Calculated properties

| crystal | symmetry | method | E_onset (α = 10 μm⁻¹) [eV] | reflectance at 589 nm [%] | RI at 589 nm | imaginary part of the refractive index at 589 nm | RI at 193 nm | imaginary part of the refractive index at 193 nm |
|---|---|---|---|---|---|---|---|---|
| LaBiO4 | C2/c | r²SCAN | 2.454 | 19.93 | 2.584 | 0.254 | 2.455 | 1.073 |
| ordered Sn0.125Ge0.25Si0.625 | #121 | r²SCAN | 2.275 | 41.79 | 4.646 | 0.216 | 0.904 | 2.607 |